Calculated properties

According to DD-PBE0 on HSE06 geometries, a nearest-neighbor Ge_Al–Si_Al pair in corundum (Al₂O₃) (spin-1/2 center with charge -1 and roughly C3 symmetry) (remark: this charge is never the stable one) has a total aluminum spin population of 0.08 electrons, a total germanium spin population of 0.56 electrons, a total oxygen spin population of 0.36 electrons and a total silicon spin population of 0.00 electrons.